Simulation summary

Q: What does r²SCAN give for Mg substituting for Bi (site 2 of 4) in SrLa2Bi9 (P4/mmm) (1 in 18)?
A: The substitution energy is -0.15 eV.